Simulation summary

hexagonal close-packed nickel
functional: LDA
density of states within about 0.4 eV of the Fermi level: 1.698 states/eV per atom
spin polarisation near the Fermi level: -64.89 %
largest spin moment on one atom: 0.632 μB
lab value: Ni (fcc, Fm-3m): ordered moment = 0.6 μB (for Ni, 0 K, neutron diffraction)

CrCoGe [#194], Si(Ge) center, 1 in 12
functional: r2SCAN
density of states within about 0.4 eV of the Fermi level: 0.565 states/eV per atom
spin polarisation near the Fermi level: 23.01 %
net spin moment of the cell: 39.9 μB
largest spin moment on one atom: 2.885 μB

YIn3 [C2/m], neutral In-on-Y antisite (site 2 of 2), 36-atom cell
functional: r2SCAN
density of states within about 0.4 eV of the Fermi level: 0.402 states/eV per atom

Cr2RhN [#187], neutral N(Cr) center, 36-atom cell
functional: HSE06
density of states within about 0.4 eV of the Fermi level: 0.564 states/eV per atom